Within r2SCAN+D3(BJ), CaMgV4O10 (space group Amm2, No. 38) is found to have a mean electron effective mass of 3.13 m_e.
Within MS1, ScPt2Ge (space group Cmcm, No. 63) is found to have a volume of 16.4 Å³/atom.
Within PET-OMAD-S (machine-learned potential), a neutral Te antisite on the Bi site in Y4BiTe3 (space group Cmmm, No. 65) (32-atom cell, chemical potentials of the pure elements) is found to have a formation energy of -0.78 eV.
The (001) face of Mg2Y (space group I41/amd, No. 141) (slab thickness = 6.9 Å) was studied in LDA (remark: doubtful: it includes the strain energy of another functional's geometry), where its surface energy equals 0.95 J/m2.
A neutral Al-on-Ga antisite (site 2 of 6) in Ga3AlN3P (space group P3m1) (48-atom cell, from the pure elements) was studied in r²SCAN, where its formation energy equals -0.87 eV.
Within DD-r2SCANH, a neutral vacancy on the H sublattice in Rb2KCoH6 (space group Fm-3m, No. 225) (40 atoms per supercell) is found to have a theoretical widest gap near the Fermi level of 4.435 eV, a theoretical gap between filled and empty levels of 4.435 eV, a net spin moment of the cell of 1 μB and a largest spin moment on one atom of 0.799 μB.
A Te substitutional on As (site 2 of 2) in In7P3As4 (space group R3, No. 146) (site fraction 1/8) was studied in r²SCAN, where its lattice constant a equals 11.40 Å, its lattice constant c equals 10.51 Å, its mean distance from the doped site to its 4 nearest neighbours equals 2.895 Å and its change in volume per atom equals 3.075 %.
RbIrPoO6 (space group P312, No. 149) was studied in mBEEF, where its net magnetic moment equals 0.22 μB/atom.
A 2D slab of Ta2ReS5Se (space group Cm, No. 8) (2 monolayers) was studied in r2SCAN+rVV10, where its density of states within about 0.2 eV of the Fermi level equals 0.382 states/eV per atom.
The (110) face of Pb4SnS5 (space group I4/m, No. 87) (slab thickness = 6.6 Å) was studied in GGA-PBEsol, where its electron affinity equals 3.34 eV.
Within LDA, the (010) face of In2Ga3AsSb4 (space group Imm2, No. 44) (slab thickness = 8.8 Å) is found to have an ionization energy of 4.60 eV.
A neutral Al antisite on the Ag site (next to 9 Ag and 3 Al) in Ag3Al (space group C2/c, No. 15) (32 atoms per supercell) was studied in GGA-PBEsol, where its density of states within about 0.4 eV of the Fermi level equals 0.271 states/eV per atom.
A Cd substitutional on Fe in CaFeSbO5 (space group C2/c, No. 15) (site fraction 1/4) was studied in DSH, where its theoretical gap between filled and empty levels equals 1.750 eV, its net spin moment of the cell equals 6 μB and its largest spin moment on one atom equals 4.217 μB.
Within HSE, the (100) face of YPt2Si (space group Pnma, No. 62) (slab thickness = 3.6 Å) is found to have a work function of 4.05 eV.
Within LDA, a (110) film of PdNi4 (about 9 Å thick ({100} on the underlying cubic axes), with Pt for the outermost Pd) is found to have a work function of 5.29 eV.
Ge substituting for Si in LaRh6Si3Sb (space group P-6m2) (1 in 9) was studied in r²SCAN, where its lattice constant a equals 7.214 Å, its lattice constant c equals 3.874 Å, its mean distance from the doped site to its 10 nearest neighbours equals 2.742 Å and its change in volume per atom equals 0.514 %.